1. ordered Sn$_{0.25}$Ge$_{0.75}$C, 2D slab: PBE (remark: doubtful: the cell and its end members may not have kept one structure) alloy formation energy referenced to the corresponding GeC and SnC sheets 42.09 meV/atom